Calculated properties

Formula & Symmetry & Functional & Remark & Energy of formation [eV per atom] & measured \\
\hline
rock salt RbI & - & HSE & - & -1.65 & formation enthalpy -328 kJ/mol, or -1.7 eV/atom (298 K) \\
LaAl intermetallic & Cmcm & BEEF-vdW, with its ensemble's spread & - & -0.42 & - \\
NaInSe2 & R-3m & GGA-PBEsol & - & -0.80 & - \\
marcasite RuP$_2$ & - & HSE & - & -0.83 & - \\
Rb$_5$Li$_6$B$_{11}$O$_{22}$ & C2 & PBE0 & - & -2.43 & - \\
rock salt NaCl & - & r²SCAN & - & -2.09 & formation enthalpy -411.3 kJ/mol (cubic, 298 K) \\
pyrochlore Y$_2$Ti$_2$O$_7$ & - & rev-vdW-DF2 & - & -3.54 & formation enthalpy -3874 kJ/mol, or -3.65 eV/atom (298 K) \\
Pb$_5$S$_2$I$_6$ & C2/m & BLYP & it relaxed far from the starting structure & -0.67 & - \\